Calculated properties

With the study of a defect in HSE06 (with r²SCAN's lattice and size correction), we obtain for a bromine interstitial defect in HoTa3O9 [P21/m] (remark: 4f levels left out) a depth of the defect donor level from the conduction band edge (HSE06 hybrid functional) of 2.08 eV, an acceptor transition level of the defect above the valence band maximum (HSE06) of 2.87 eV and an ionisation energy of the defect's deepest level with respect to the nearer band edge (HSE06) of 2.08 eV.
With the study of a defect in HSE06 (with r²SCAN's lattice and size correction), we obtain for a substitutional chlorine impurity at the oxygen site in α-yttrium disilicate [P-1] a depth of the defect donor level from the conduction band edge (HSE06 hybrid functional) of 2.06 eV, an acceptor transition level of the defect above the valence band maximum (HSE06) of 4.49 eV and an ionisation energy of the defect's deepest level with respect to the nearer band edge (HSE06) of 2.06 eV.
With the study of a defect in HSE06 (with r²SCAN's lattice and size correction), we obtain for Co on Mg's site in Mg2InSbN4 [Pmn21] a depth of the defect donor level from the conduction band edge (HSE06 hybrid functional) of 1.35 eV and an ionisation energy of the defect's deepest level with respect to the nearer band edge (HSE06) of 0.93 eV.
Calculations on a substitutional titanium impurity at the tantalum site in BaTa6O16 [Amm2] with the study of a defect in HSE06 (with r²SCAN's lattice and size correction) yield a depth of the defect donor level from the conduction band edge (HSE06 hybrid functional) of 2.94 eV, an acceptor transition level of the defect above the valence band maximum (HSE06) of 0.76 eV and an ionisation energy of the defect's deepest level with respect to the nearer band edge (HSE06) of 0.76 eV.